Simulation summary

- Zn2Cu2Ca3P4 (space group P-3m1, No. 164), neutral Zn antisite on the Ca site (next to 6 Cu and 6 P), vs. pure elements, 33 atoms/cell: DFT-r2SCAN defect formation energy 3.5 eV
- Zn2ZrSc(110) (space group Fm-3m, No. 225), 7.0 Å slab: DFT-HSE06 computed E_gap 0.0 eV
- L12 Ni3Ge, Be atom occupying a Ge lattice site, 1 out of 8: DFT-r2SCAN unit cell dimension a 3.518 Å, ⟨d⟩ from the doped site to its 12 NNs 2.447 Å, relative change in volume per atom -1.246 %
- delta′-dititanium nitride (space group I4_1/amd, No. 141), F atom occupying a N lattice site, 1 out of 10: DFT-r2SCAN electronic density of states near the Fermi level (within about 0.4 eV) 0.516 states/eV per atom
- K2NiF4-type Ca2SiO4 (space group I4/mmm), (100) surface, 5.3 Å film: DFT (LDA) (remark: doubtful: it includes the strain energy of another functional's geometry) E_surf 1.7 J/m^2
- Co2N (dicobalt nitride), (100)-cut slab, thickness ≈ 8 Å: DFT-PBEsol unit cell dimension a 2.792 Å, b-axis length 4.485 Å, mean nearest-neighbor separation 1.840 Å, vertical distance between the top and bottom atoms 7.385 Å
- TaTi2Ni3Al18 (space group C2): DFT-r2SCAN volume per atom 15 A^3/atom
- Cd6SSe2Te3 (space group Pmm2, No. 25), As atom occupying a Se lattice site, 1 out of 4: DFT-r2SCAN energy of substitution 2.0 eV